Simulation summary

| compound | system | method | remark | irreversible energy change: relaxed slab with the Br and all ejecta at rest, over the untouched slab and the free projectile [eV] |
|---|---|---|---|---|
| bare Si(100), with buckled dimers (p(2×2)) | one impact of a neutral 25 eV Br atom, incident along the normal, on a line that passes 1.79 Å from Si at the top and 0.84 Å from Si 1.4 Å below the top, slab at 0 K | PBEsol on r2SCAN geometries | not checked against measurements; a longer run might end differently; one trajectory, not a mean | -1.82 |